DFT results

Calculations on Sr$_2$CaMgO$_4$ (I$\bar{4}$m2) with SevenNet-l3i5 (machine-learned potential) (remark: doubtful: the cell and its end members may not have kept one structure) yield a SrCaO$_2$–SrMgO$_2$ mixing energy (I41/amd endmembers as reference) of 24.33 meV/atom.

Calculations on TaW$_2$MoN$_4$ (Pmm2) with HSE yield a calculated band gap of 0.00 eV.

Calculations on Pt$_2$CuIn (I4/mmm) with GGA-PBEsol yield an E$_f$ of -0.37 eV/atom.

With r²SCAN, we obtain for InAl$_2$AsBi$_2$ (P3m1) a frequency of the lowest Γ-point optical mode (negative values denote imaginary frequencies) of 27.21 cm⁻¹.